When the recoil ejection of AlCl2 from the surface of initially bare Al(100), then modified (added Cl: 18.9 per nm²) (kick along the outward normal to the group AlCl2 as a whole, which has 2 Al-Cl bonds to the surface and whose Al lies 1.30 Å below the highest atom, 1.27 nm² cell at 0 K, one trajectory after a recoil of 2.353 eV, the departing fragment being the kicked atoms with any ligands that hung on them, less any that have broken away) is calculated with r2SCAN molecular dynamics (remark: may be off, as the trajectory didn't conserve energy well), the force pulling the departing fragment back (at 27.34 fs) is 1.72 eV/Å, the force pulling the departing fragment back (at 58.51 fs) is 1.59 eV/Å, the force pulling the departing fragment back (at 105.25 fs) is 0.99 eV/Å, the force pulling the departing fragment back (at 362.38 fs) is -0.96 eV/Å, the force pulling the departing fragment back (at 557.17 fs) is 0.06 eV/Å and the force pulling the departing fragment back (at 716.89 fs) is -0.51 eV/Å.
We ran r2SCAN molecular dynamics on the recoil ejection of HfCl from the surface of chlorinated m-HfO₂(1̄11) with 2.3 on-top Cl and 6.9 bridge-site Cl per nm² (kick along the outward normal to the group HfCl as a whole with ligands that it shared with its neighbours, which has 6 Hf-O, 1 Hf-Cl and 1 Cl-Hf bonds to the surface and whose Hf lies 2.88 Å below the highest atom, 1.31 nm² cell at 0 K, one trajectory after a recoil of 15.58 eV, the departing fragment being the kicked atoms with any ligands that hung on them, less any that have broken away) (remark: may be off, as the trajectory didn't conserve energy well) and found that its force pulling the departing fragment back (at 15.01 fs) is 4.90 eV/Å, its force pulling the departing fragment back (at 30.64 fs) is 5.03 eV/Å, its force pulling the departing fragment back (at 47.69 fs) is 4.40 eV/Å, its force pulling the departing fragment back (at 65.69 fs) is 2.81 eV/Å, its force pulling the departing fragment back (at 86.69 fs) is 2.67 eV/Å and its force pulling the departing fragment back (at 107.69 fs) is 2.97 eV/Å.
When the recoil ejection of SiCl2 from the surface of α-quartz SiO₂(0001) with 9.7 geminal silanol groups per nm², after substitution of Cl for OH at 6.3 per nm² (kick along the outward normal to the group SiCl2 as a whole, which has 2 Si-O bonds to the surface and whose Si lies 3.86 Å below the highest atom, 1.44 nm² cell at 0 K, one trajectory after a recoil of 27.9 eV, the departing fragment being the kicked atoms with any ligands that hung on them, less any that have broken away) is calculated with r2SCAN molecular dynamics, the force pulling the departing fragment back (at 7.34 fs) is 8.04 eV/Å, the force pulling the departing fragment back (at 14.81 fs) is 8.81 eV/Å, the force pulling the departing fragment back (at 22.57 fs) is 8.51 eV/Å, the force pulling the departing fragment back (at 32.3 fs) is 7.93 eV/Å, the force pulling the departing fragment back (at 44.27 fs) is 1.82 eV/Å and the force pulling the departing fragment back (at 54.77 fs) is 1.11 eV/Å.
We ran r2SCAN molecular dynamics on the recoil ejection of SiO2 from the surface of Si₀.₅Ge₀.₅(100)-(2×1):H, one H per dimer atom, with an added O areal density of 3.3 nm⁻² (kick along the outward normal to the group SiO2 as a whole with ligands that it shared with its neighbours, which has 1 Si-Ge, 1 Si-O and 2 O-Si bonds to the surface and whose Si lies 2.69 Å below the highest atom, 1.22 nm² cell at 0 K, one trajectory after a recoil of 16.15 eV, the departing fragment being the kicked atoms with any ligands that hung on them, less any that have broken away) and found that its force pulling the departing fragment back (at 7.64 fs) is 7.98 eV/Å, its force pulling the departing fragment back (at 16.3 fs) is 6.24 eV/Å, its force pulling the departing fragment back (at 25.28 fs) is 4.41 eV/Å, its force pulling the departing fragment back (at 37.28 fs) is 3.90 eV/Å, its force pulling the departing fragment back (at 50.78 fs) is 0.27 eV/Å and its force pulling the departing fragment back (at 65.63 fs) is 2.26 eV/Å.
When the recoil ejection of Cl from the surface of Si(111) surface capped with one H per outermost atom and then modified by adding HCl at an areal density of 3.5 nm⁻² (kick along the outward normal to the Cl atom, which has 1 Cl-Si bond to the surface and is outermost, 1.15 nm² cell at 0 K, one trajectory after a recoil of 4.271 eV, the departing fragment being the kicked atoms with any ligands that hung on them, less any that have broken away) is calculated with r2SCAN molecular dynamics, the force pulling the departing fragment back (at 293.94 fs) is 1.84 eV/Å.